Computed values

MoWSe2Te2 in P3m1, no. 156, (0001) plane strained biaxially by +2.25%
functional: DFT-PBEsol
hole effective mass (harmonic mean over directions): 0.868 m₀

CdCaAsI in Pmm2, no. 25, under 1 GPa
functional: PBE+D3(BJ)
remark: doubtful
hole effective mass (harmonic mean over directions): 2.045 m₀

AlYN2 in I4_1/amd, no. 141
functional: DFT-PBEsol
hole effective mass (harmonic mean over directions): 0.433 m₀

Mo2W2SSe7 in Cm, no. 8, (100) plane strained biaxially by -0.75%
functional: PBE+D3(BJ)
hole effective mass (harmonic mean over directions): 0.930 m₀
energy relative to the unstrained structure: 1.632 meV/atom
⟨σ∥⟩ (tension positive): -1.808 GPa

MgCN2 in R-3m
functional: TASK
hole effective mass (harmonic mean over directions): 1.226 m₀

InScN2 in R-3m, no. 166
functional: DFT (r2SCAN)
hole effective mass (harmonic mean over directions): 0.426 m₀
Voigt–Reuss–Hill shear modulus: 126.2 GPa
E_VRH: 312.8 GPa
elastic constant C11: 394.9 GPa
elastic constant C12: 113.1 GPa

BN (boron nitride) in P-6m2, no. 187, +4.5% (0001) biaxial strain, out-of-plane dimension fixed
functional: r2SCAN+rVV10
remark: doubtful
hole effective mass (harmonic mean over directions): 1.015 m₀

Al4PAs2Sb in Amm2, no. 38
functional: DFT-PBEsol
hole effective mass (harmonic mean over directions): 0.244 m₀
total energy with respect to the Pmm2-ordered phase: 16.10 meV/atom